DFT results

| Compound | Symmetry | Case | Theory | Remark | Defect formation enthalpy ΔHf [eV] |
|---|---|---|---|---|---|
| W3VS5Se3 | P3m1 | neutral S vacancy (site 5 of 5), 36-atom cell, from the pure elements | r2SCAN+D3(BJ) | - | 3.74 |
| MnSe8Ti4 | I-4m2 | neutral H interstitial (H_i), 26-atom supercell, referenced to the pure elements | DFT (r2SCAN) | - | 0.52 |
| Mg2S7Zn5 | R3m | neutral Mg vacancy (V_Mg) (site 2 of 2), 42-atom supercell, referenced to the pure elements | DFT-PBEsol | - | 5.71 |
| P2PdRb2 | Cmcm | neutral P-on-Pd antisite (P_Pd), 30-atom supercell, referenced to the pure elements | hybrid DFT (HSE06) | - | 2.51 |
| Au2Cu4PdSn5 | P3m1 | neutral Pd-on-Sn antisite (Pd_Sn) (site 5 of 5), 36-atom supercell, referenced to the pure elements | r2SCAN+SOC | doubtful: it includes the strain energy of another functional's geometry | 0.13 |
| Sc4Ir3Ag | R-3m | neutral Ir-on-Ag antisite, 32-atom cell, from the pure elements | DFT-PBEsol | - | -1.14 |
| ordered Cs0.5Rb0.5YSe2 | P-6m2 | neutral Se vacancy (V_Se) (site 2 of 2), 32-atom supercell, referenced to the pure elements | MACE-MPA-0 (machine-learned potential) | - | 4.08 |
| Mg3Pt12Ge | P4/mmm | neutral Pt vacancy (site 3 of 5), 32-atom cell, from the pure elements | PET-MAD-S 1.6 (machine-learned potential) | - | 1.45 |